Computed values

formula & symmetry & case & method & longest distance from Ta to its first shell of neighbours [Å] & strain normal to the (001) plane [%] \\
\hline
TaNbN & Cm & +0.75% biaxial strain in the (001) plane & r²SCAN & 2.166 & -0.608 \\